Computed values

formula	space group	method	result
Mg2Cu	Fddd, #70	r2SCAN	product of λ and the phonons' mean square energy in r2SCAN, with any correction for spin-orbit coupling 98 meV²; logarithmic mean energy of the phonons that couple 18.3 meV
Ti6C3O2	C2/m, #12	r2SCAN	product of λ and the phonons' mean square energy in r2SCAN, with any correction for spin-orbit coupling 575 meV²; logarithmic mean energy of the phonons that couple in r2SCAN, with any correction for spin-orbit coupling 37.5 meV
Zr2As3Se	P4mm, #99	r2SCAN	product of λ and the phonons' mean square energy in r2SCAN, with any correction for spin-orbit coupling 128 meV²; logarithmic mean energy of the phonons that couple in r2SCAN, with any correction for spin-orbit coupling 17.8 meV
BaSrZn	P4/nmm, #129	r2SCAN	product of λ and the phonons' mean square energy in r2SCAN, with any correction for spin-orbit coupling 32 meV²; logarithmic mean energy of the phonons that couple in r2SCAN, with any correction for spin-orbit coupling 8.0 meV
ErNi6Si4	P-6m2	r2SCAN	product of λ and the phonons' mean square energy in r2SCAN, with any correction for spin-orbit coupling 245 meV²; logarithmic mean energy of the phonons that couple in r2SCAN, with any correction for spin-orbit coupling 22.4 meV
Hf3AlN	Cmcm, #63	Eliashberg theory (on r²SCAN's linear response, with PBEsol's spin-orbit correction)	product of λ and the phonons' mean square energy in r2SCAN, with any correction for spin-orbit coupling 286 meV²; logarithmic mean energy of the phonons that couple in r2SCAN, with any correction for spin-orbit coupling 18.4 meV
Ho3GeSe2	Immm, #71	r2SCAN	product of λ and the phonons' mean square energy in r2SCAN, with any correction for spin-orbit coupling 66 meV²; logarithmic mean energy of the phonons that couple in r2SCAN, with any correction for spin-orbit coupling 14.4 meV; thermodynamic critical field at 0 K 0 mT
NdRhCu	Imma	r2SCAN	product of λ and the phonons' mean square energy in r2SCAN, with any correction for spin-orbit coupling 39 meV²; logarithmic mean energy of the phonons that couple in r2SCAN, with any correction for spin-orbit coupling 9.7 meV
Sc4P3Se	Cmmm, #65	r2SCAN	product of λ and the phonons' mean square energy in r2SCAN, with any correction for spin-orbit coupling 163 meV²; logarithmic mean energy of the phonons that couple in r2SCAN, with any correction for spin-orbit coupling 27.5 meV
YAlC	Cmcm, #63	r2SCAN	product of λ and the phonons' mean square energy in r2SCAN, with any correction for spin-orbit coupling 347 meV²; logarithmic mean energy of the phonons that couple in r2SCAN, with any correction for spin-orbit coupling 32.1 meV
Pr4As3Se	Cmmm, #65	r2SCAN	product of λ and the phonons' mean square energy in r2SCAN, with any correction for spin-orbit coupling 64 meV²; logarithmic mean energy of the phonons that couple in r2SCAN, with any correction for spin-orbit coupling 15.9 meV
SrAu3In3	Pmmn, #59	Eliashberg theory (on r²SCAN's linear response, with PBEsol's spin-orbit correction)	product of λ and the phonons' mean square energy in r2SCAN, with any correction for spin-orbit coupling 42 meV²; logarithmic mean energy of the phonons that couple in r2SCAN, with any correction for spin-orbit coupling 7.5 meV
molybdenum triboride	R-3m, #166	r2SCAN	product of λ and the phonons' mean square energy in r2SCAN, with any correction for spin-orbit coupling 1008 meV²; logarithmic mean energy of the phonons that couple in r2SCAN, with any correction for spin-orbit coupling 47.9 meV
ZrZnAl2	P4/mmm, #123	r2SCAN	product of λ and the phonons' mean square energy in r2SCAN, with any correction for spin-orbit coupling 141 meV²; logarithmic mean energy of the phonons that couple in r2SCAN, with any correction for spin-orbit coupling 24.8 meV
LiSc3Ru2	P4/mmm	r2SCAN	product of λ and the phonons' mean square energy in r2SCAN, with any correction for spin-orbit coupling 115 meV²; logarithmic mean energy of the phonons that couple in r2SCAN, with any correction for spin-orbit coupling 18.1 meV
NiPdGe	P4/nmm, #129	r2SCAN	product of λ and the phonons' mean square energy in r2SCAN, with any correction for spin-orbit coupling 35 meV²; logarithmic mean energy of the phonons that couple 12.6 meV
A15 Nb3Bi	-	Eliashberg theory (on r²SCAN's linear response, with PBEsol's spin-orbit correction)	product of λ and the phonons' mean square energy in r2SCAN, with any correction for spin-orbit coupling 221 meV²; logarithmic mean energy of the phonons that couple 18.5 meV
MoAl12	Im-3	r2SCAN	product of λ and the phonons' mean square energy in r2SCAN, with any correction for spin-orbit coupling 264 meV²; logarithmic mean energy of the phonons that couple 25.8 meV
Sr2RhGa	R3m, #160	r2SCAN	product of λ and the phonons' mean square energy in r2SCAN, with any correction for spin-orbit coupling 43 meV²; logarithmic mean energy of the phonons that couple in r2SCAN, with any correction for spin-orbit coupling 9.1 meV
CaRuGe	P4/nmm, #129	r2SCAN	product of λ and the phonons' mean square energy in r2SCAN, with any correction for spin-orbit coupling 76 meV²; logarithmic mean energy of the phonons that couple in r2SCAN, with any correction for spin-orbit coupling 15.3 meV
RbAuPb2	Cmcm, #63	Eliashberg theory (on r²SCAN's linear response, with PBEsol's spin-orbit correction)	product of λ and the phonons' mean square energy in r2SCAN, with any correction for spin-orbit coupling 25 meV²; logarithmic mean energy of the phonons that couple 5.6 meV
Sc4BSe3	Cmmm, #65	r2SCAN	product of λ and the phonons' mean square energy in r2SCAN, with any correction for spin-orbit coupling 237 meV²; logarithmic mean energy of the phonons that couple in r2SCAN, with any correction for spin-orbit coupling 25.2 meV
GeSbTe3	R3m, #160	Eliashberg theory (on r²SCAN's linear response, with PBEsol's spin-orbit correction)	product of λ and the phonons' mean square energy in r2SCAN, with any correction for spin-orbit coupling 53 meV²; logarithmic mean energy of the phonons that couple in r2SCAN, with any correction for spin-orbit coupling 7.0 meV
CoNiSi4	P4/mmm	r2SCAN	product of λ and the phonons' mean square energy in r2SCAN, with any correction for spin-orbit coupling 291 meV²; logarithmic mean energy of the phonons that couple 29.3 meV
MgRh3H	Pm-3m, #221	r2SCAN	product of λ and the phonons' mean square energy in r2SCAN, with any correction for spin-orbit coupling 216 meV²; logarithmic mean energy of the phonons that couple 19.1 meV
YPt2In	P63/mmc, #194	Eliashberg theory (on r²SCAN's linear response, with PBEsol's spin-orbit correction)	product of λ and the phonons' mean square energy in r2SCAN, with any correction for spin-orbit coupling 73 meV²; logarithmic mean energy of the phonons that couple in r2SCAN, with any correction for spin-orbit coupling 10.5 meV
Sc4ZrN5	I4/mmm, #139	r2SCAN	product of λ and the phonons' mean square energy in r2SCAN, with any correction for spin-orbit coupling 753 meV²; logarithmic mean energy of the phonons that couple in r2SCAN, with any correction for spin-orbit coupling 45.7 meV